r2SCAN gives a Sn-on-Si substitution in sinoite (disilicon dinitride oxide) (total magnetic moment 0 μB for q = 0 and 1 μB for q = -1) (remark: one charge is never the lowest (negative U); such energies were too low in their lab check) a vertical photoionization energy for electron emission from charge state -1 of 3.02 eV and an E$_{em}$^vert (h⁺ capture, initial q = -1) of 2.61 eV. transition-state theory on rev-vdW-DF2//r2SCAN+rVV10 gives bis(ethylcyclopentadienyl)ruthenium adsorbed on a full inhibitor layer of benzotriazole (bound by benzotriazole → C6H4N3* + ½ H2; 5.0 per nm²), less one molecule per cell, on clean TiN(100) (1.78 nm² supercell) (remark: not checked against measurements; with estimated vibrations) a log10(k$_{des}$/s⁻¹) for molecular desorption at 150 °C of 12.7. rev-vdW-DF2 predicts that an AbA-BcB-stacked parallel H-MoTe$_{2}$ bilayer (anion sites in capitals, lowest plane first, at a biaxial strain of +4%) (remark: not checked against measurements; sensitive to the choice of valence shells) has a vertical distance between the nearest atomic planes of adjacent layers of 3.330 Å. PBEsol on r2SCAN geometries gives Ti_W substitutional defect in amorphous W$_{36}$Si$_{14}$N$_{50}$ (site-averaged) (remark: not checked against measurements; a learned potential made the glass; some hops don't start from their lowest state; sites were chosen for an easy hop of the host's atom) an impurity–vacancy binding energy with a neighboring V_W (positive values mean attraction) of 0.02 eV, a barrier to jump into a neighbouring W vacancy of 0.89 eV and an activation energy offset from tungsten self-diffusion by vacancy hopping (migration energy difference minus vacancy binding energy) of -0.48 eV. RPBE//rev-vdW-DF2 gives CH3NC(CH3)NCH2 adsorbed on Ni/Si-terminated NiSi(111) (remark: the same calculation in rev-vdW-DF2 missed its lab check on binding energies) an adsorption free energy in the harmonic approximation at 200 °C and 10 Pa of -0.27 eV, an adsorption free energy in the harmonic approximation at 300 °C and 10 Pa of 0.05 eV and an adsorption free energy in the harmonic approximation at 400 °C and 10 Pa of 0.37 eV. r2SCAN predicts that a complex of a C self-interstitial and H at an interstitial site in 4H-silicon carbide (4H polytype, charge +1, Cs symmetry, atom: the defect's C, with 1 H, 1 C and 2 Si as neighbours) has an ω$_{E}$ (stiffest axis, all other atoms clamped) of 1164 1/cm, a ν̃_E (intermediate-stiffness axis, all other atoms fixed) of 924 1/cm and a lowest vibrational wavenumber from the single-atom partial Hessian (all other atoms frozen) of 749 1/cm. r2SCAN+rVV10 gives one CO2 molecule in Si$_{32}$C$_{16}$O$_{48}$H$_{32}$ model of organosilicate glass (SiCOH) in which one bridge in four is CH$_{2}$ (lowest-energy site in one cell, centered 2.94 Å from the nearest atom of the pristine glass, shortest contact O–H 2.75 Å) (remark: not checked against measurements; the glass is a bond-switching model) a gas insertion energy E$_{ins}$ (w.r.t. the free gas, negative for binding) of -0.47 eV and a zero-point energy correction to the solution energy of 0.02 eV. rev-vdW-DF2 gives a layer of Br adatoms on ScSi(010) with Sc/Si termination (c < a < b setting) (surface cell area 1.16 nm²) (remark: at best metastable in rev-vdW-DF2; the program warned about an electronic state) a Φ(θ = 9.5 nm⁻²) of 5.62 eV and an average QTAIM (Bader) charge per adsorbate at 9.5 nm⁻² of -0.55 e. ωB97M-V//r2SCAN+rVV10 predicts that PF$_{3}$ on α-cristobalite SiO$_{2}$(101) with 4.9 single silanols per nm² (undissociated, 0.61 molecules/nm²) (remark: the same calculation in r2SCAN+rVV10 missed its lab check) has an adsorption energy E$_{ads}$ (negative = exothermic) of -0.31 eV. rev-vdW-DF2 gives acetylacetone (enol) adsorbed on bare cubic TaN(100), distorted (undissociated, 0.65 molecules/nm²) (remark: the same calculation in r2SCAN+rVV10 missed its lab check; the thin slab distorts; the surface is metastable, as it has a lower form; at best metastable, as a reacted form is lower in r2SCAN+rVV10) an adsorption energy E$_{ads}$ (negative = exothermic) of -2.99 eV. r2SCAN + transition-state theory with a kT/h prefactor gives a carbon dangling bond (C on a top-layer Si site, with three C neighbors) near the interface between SiO$_{2}$ and the polar faces of 4H-SiC (model 4) (0.9 Å into the 4H-SiC from interface 1, the Si face, (0001), of 4H-SiC against SiO2, total charge 0, reaction: C-H + H2O → C-OH + H2) (remark: one path at one site in one model; not checked against measurements) a log₁₀ of the forward reaction rate (s⁻¹) including zero-point energy at 125 °C of -43.9 and a log₁₀ of the forward reaction rate (s⁻¹) including zero-point energy at 400 °C of -20.4. ωB97M-V//ωB97X-D3(BJ) predicts that gaseous Ga(SiH3)2 (name: bis(silyl)gallium) has a Ga 4p weight in the hole orbital created by vertical ionization of 52 %, a Ga 4s weight in the hole orbital created by vertical ionization of 14 %, a Si 3p weight in the hole orbital created by vertical ionization of 13 %, a H 1s weight in the hole orbital created by vertical ionization of 9 %, a residual weight of the vertically ionized orbital after projecting out the occupied free-atom shells of 10 % and an RMS radius of the vertically ionized orbital of 2.1 Å. a mean-field microkinetic model on r2SCAN+rVV10//rev-vdW-DF2 (worse than guessing on published processes) gives thermal ALD of RuSi on Ru/Si-terminated CsCl-type RuSi(110) from Ru(Me-amd)2(CO)2, then SiH2Cl2 (doses: 10 Pa for 2 s then 100 Pa for 10 s, with 5 s purges, Me-amd: N,N'-dimethylacetamidinate) (remark: this model missed its lab check; growth from the precursor alone may be false; the model has no sink for the precursor's carbon, so any that stays limits growth; some by-products' volatility is assumed; saturation is unsure, as dense layers rebuild the surface; no growth of RuSi, with solid C favoured; that may be false, as this functional puts deposition too far uphill; not yet steady) a net growth per cycle (GPC) of Ru at 100 °C of 0.0066 atoms/nm² and a net growth per cycle (GPC) of Si at 100 °C of 0.0053 atoms/nm². r2SCAN predicts that an O atom (bonded to 1 In and 3 Zn; 3.46 Å from the defect) at an O vacancy holding one H (charge -1; as H on metal; the missing O was bonded to 2 In and 2 Zn; nearest metals Zn at 1.9 Å, Zn at 2.0 Å, In at 2.2 Å, In at 2.4 Å and Zn at 3.3 Å) in non-crystalline In-Zn oxide of metal composition In:Zn = 1:2 (remark: such values missed their lab check; a learned potential made the glass; it may ionize in a larger cell; metals trap two of the electrons, and in HSE06 such forms are almost never as stable as charge +1; the sign means little, as η is near 1) has a NQCC C_Q for ¹⁷O of 1.58 MHz and an electric field gradient asymmetry parameter of 0.93. r2SCAN+rVV10 predicts that polar orthorhombic ZrO$_{2}$ (space group Pca2₁) ((001)-oriented film under +3% epitaxial (biaxial) strain, coherent switching in which polar and spacer layers interchange) (remark: not checked against measurements) has a P$_{s}$ = ΔP/2 along the c axis of 40.2 μC/cm2. PBE0-D3(BJ)//ωB97X-D3(BJ) gives the gas-phase dissociative electron attachment e⁻ + SbH2(NHMe) → SbH2⁻ + NHMe (remark: not checked against measurements) a thermochemical threshold at 0 K of 0.91 eV.